Simulation summary

C2N3Nb5 (Immm), biaxially strained by +2.4% in the (001) plane by GGA-PBE -> maximum first-shell bond length around nitrogen 2.285 Å, (001) out-of-plane strain -1.900 %